First-principles data

compound & space group & functional & largest atomic spin magnetic moment [μB] \\
\hline
SrV2O4 (strontium vanadium oxide) & Cmc2_1, orthorhombic & r2SCAN & 1.870 \\